1. diffusion of the interstitial O along the Σ3 (112)[1-10] symmetric tilt grain boundary in CsCl-type NiAl: PBEsol (remark: not checked against measurements) segregation energy from the same defect in bulk NiAl (negative if bound) -0.95 eV